{"formula": "MgTi", "sg": "P4/nmm", "xc": "rVV10", "density of states N(E) averaged over approximately EF ± 0.2 eV [states/eV per atom]": 0.603, "mean Fermi velocity ⟨vF⟩ [10⁵ m/s]": 2.870}
{"formula": "Hf2Rh2Au", "sg": "P4/mbm, no. 127", "case": "(100) surface plane, thickness t = 11.0 Å", "xc": "HSE06", "remark": "doubtful", "density of states N(E) averaged over approximately EF ± 0.2 eV [states/eV per atom]": 0.407}
{"formula": "RhSb", "case": "film, in (001) orientation,, thickness ≈ 10 Å, As substituted for the outermost Sb", "xc": "LDA", "remark": "doubtful", "density of states N(E) averaged over approximately EF ± 0.2 eV [states/eV per atom]": 0.522}
{"formula": "Mg3WN3", "sg": "Cmcm", "case": "(001) surface, 11.1 Å film", "xc": "r²SCAN+D3(BJ)-ATM+SOC", "density of states N(E) averaged over approximately EF ± 0.2 eV [states/eV per atom]": 0.184}
{"formula": "CoPdSi", "sg": "P4/nmm, no. 129", "case": "(100) surface plane, thickness t = 3.5 Å", "xc": "r²SCAN+rVV10", "density of states N(E) averaged over approximately EF ± 0.2 eV [states/eV per atom]": 0.572, "DOS spin polarization near EF [%]": -24.73, "largest atomic spin magnetic moment [μ_B]": 1.597}
{"formula": "Ta8W", "sg": "I4/mmm", "xc": "r²SCAN+SOC", "density of states N(E) averaged over approximately EF ± 0.2 eV [states/eV per atom]": 1.163}
{"formula": "LaRuSi2", "sg": "P21/m, no. 11", "case": "(010) surface plane, thickness t = 4.1 Å", "xc": "HSE06", "remark": "doubtful", "density of states N(E) averaged over approximately EF ± 0.2 eV [states/eV per atom]": 0.375}
{"formula": "PdAuSn6Sb2", "sg": "C2, no. 5", "case": "(100) surface plane, thickness t = 11.6 Å", "xc": "r2SCAN", "density of states N(E) averaged over approximately EF ± 0.2 eV [states/eV per atom]": 0.382}
{"formula": "Zr6RuIn", "sg": "R-3, no. 148", "case": "(10-10) surface plane, thickness t = 4.7 Å", "xc": "optB88-vdW", "density of states N(E) averaged over approximately EF ± 0.2 eV [states/eV per atom]": 1.266}
{"formula": "LaIr2Al2", "case": "film, in (100) orientation,, ~8 Å thick, indexed on the ordered crystal's axes, outermost Al replaced by Cd", "xc": "LDA", "density of states N(E) averaged over approximately EF ± 0.2 eV [states/eV per atom]": 0.543}
{"formula": "Ti5V3C2N2", "sg": "Cm", "case": "(010) surface, 10.2 Å film", "xc": "r2SCAN", "density of states N(E) averaged over approximately EF ± 0.2 eV [states/eV per atom]": 0.570, "DOS spin polarization near EF [%]": 4.69}
{"formula": "Mg2NbPd3", "sg": "P4/mmm, no. 123", "case": "(110) surface plane, thickness t = 8.2 Å", "xc": "r2SCAN", "density of states N(E) averaged over approximately EF ± 0.2 eV [states/eV per atom]": 0.544}
{"formula": "La3Ti2N6", "sg": "I4/mmm, no. 139", "case": "(101) surface plane, thickness t = 11.6 Å", "xc": "OFR2", "density of states N(E) averaged over approximately EF ± 0.2 eV [states/eV per atom]": 0.374}
{"formula": "SnCdSe2", "sg": "P4/mmm", "case": "(110) surface, 8.7 Å film", "xc": "r2SCAN", "density of states N(E) averaged over approximately EF ± 0.2 eV [states/eV per atom]": 0.109}
{"formula": "Ti2Mo3S10", "sg": "Cm, no. 8", "case": "2D sheet, N = 2 layers", "xc": "rev-vdW-DF2", "density of states N(E) averaged over approximately EF ± 0.2 eV [states/eV per atom]": 0.351}
{"formula": "Cu2NiAsS4", "sg": "I-42m, no. 121", "case": "(100) surface plane, thickness t = 7.8 Å", "xc": "HSE06", "density of states N(E) averaged over approximately EF ± 0.2 eV [states/eV per atom]": 0.234}